First-principles data

HSE gives monoclinic NaScAs2O7 (space group C2) ((001) biaxial strain, ε∥ = +2%, ε⊥ = 0) a theoretical minimum direct energy gap of 5.637 eV, a strain energy Es of 6.042 meV per atom and an average in-plane normal stress (+ tensile, − compressive) of 3.926 GPa.
rev-vdW-DF2 predicts that orthorhombic SnSi4C3Ge2 (space group Imm2) ((100) biaxial strain, ε = +1%) has a theoretical band-gap energy of 0.00 eV.
r²SCAN predicts that orthorhombic IrGa2O6 (space group Pnnm) has a maximum first-shell bond length around iridium of 1.956 Å.
HSE predicts that LiTiPtGa (space group F-43m) has an electron effective mass m* of 3.82 m_e.